Calculated properties

1. monoclinic Au8 Cu2 V1 in C2/m: DFT-r2SCAN largest magnetic moment from the spin density integrated over an atomic sphere 2.28 Bohr magnetons